1. GeSi5N8 in Pm, -1.5% biaxial strain in the (001) plane: HSE06@PBE computed energy band gap 5.60 eV